the Cl_O defect in melt-quenched amorphous InGaZnO4 (quench rate: 270 K/ps) (charge -1, as a chloride ion, with two electrons trapped near it, with Cl bonded to In at 2.44 Å, Zn at 2.46 Å, Zn at 2.77 Å) was studied in r²SCAN (remark: a learned potential made the glass; in a larger cell the conduction band may take its electrons), where its highest local vibrational mode frequency of the defect (harmonic, frozen host) equals 312 1/cm and its Bader charge on that Cl atom equals -0.65 e.